A B atom (bonded to 3 Cl, and to O of the surface) of intact adsorbed BCl3 on silanol-terminated α-quartz SiO2(0001) slab (geminal SiOH: 9.7 nm⁻²) (adsorbate coverage of 0.70 per nm²) was studied in r2SCAN ΔSCF on r2SCAN+rVV10 geometries (remark: not checked against measurements), where its core-level B 1s binding-energy shift (relative to B bonded to 3 Cl in gaseous BCl3) equals -1.17 eV, its initial-state part of the B 1s shift (relative to B bonded to 3 Cl in gaseous BCl3) equals -0.29 eV and its final-state (screening) part of the B 1s shift (relative to B bonded to 3 Cl in gaseous BCl3) equals -0.88 eV.

Antisite B on the N sublattice in cubic BN (charge -2, atom: B with 4 B at 1.58 Å, part of the defect) was studied in PBEsol ΔSCF on r2SCAN geometries (remark: such values missed their lab check, which had only other elements), where its core-level B 1s binding-energy shift (relative to the perfect crystal) equals -9.61 eV.

A pair made of a B substitutional on Ga and a Mg substitutional on Ga in GaN (charge -1, atom: B with 4 N at 1.59 to 1.70 Å, part of the defect) was studied in r2SCAN ΔSCF (remark: such values missed their lab check, which had only other elements), where its core-level B 1s binding-energy shift (relative to B on Ga's site at charge 0) equals -0.50 eV, its initial-state part of the B 1s shift (relative to B on Ga's site at charge 0) equals -0.52 eV and its final-state (screening) part of the B 1s shift (relative to B on Ga's site at charge 0) equals 0.02 eV.

Within r2SCAN ΔSCF on r2SCAN+rVV10 geometries, a B atom (in C2H6B; bonded to 2 C, and to Si of the surface) of reacted BMe3 (split into C2H6B (on Si) and CH3 (on Si)) on clean Si(100)-p(2×2) with buckled dimers (adsorbate coverage of 0.85 per nm²) (remark: not checked against measurements; other products may be lower; less sure, as electrons probably drifted into a level that the hole pulls down) is found to have a core-level B 1s binding-energy shift (relative to B bonded to 3 C in gaseous BMe3) of -1.62 eV and a final-state (screening) part of the B 1s shift (relative to B bonded to 3 C in gaseous BMe3) of -3.00 eV.

A pair made of a B substitutional on C and a C vacancy in 4H-SiC (4H polytype, charge +1, on the C site with 4 Si at 1.89 Å, atom: B with 4 Si at 1.87 to 1.95 Å, part of the defect) was studied in PBEsol ΔSCF on r2SCAN geometries (remark: such values missed their lab check, which had only other elements), where its core-level B 1s binding-energy shift (relative to B on Si's site at charge -1) equals -2.56 eV.

A B atom (bonded to 4 H and B; 2.5 Å above the adsorbate-free surface's top heavy atom) of intact adsorbed B2H6 on p(2×1)-O/Mo(110) (0.5 ML, threefold hollow) (adsorbate coverage of 0.89 per nm²) was studied in PBEsol ΔSCF on r2SCAN+rVV10 geometries (remark: not checked against measurements; at best metastable, as a reacted form is lower), where its core-level B 1s binding-energy shift (relative to B bonded to 4 H and B in gaseous B2H6, after adding the adsorbate-free surface's work function) equals -1.95 eV.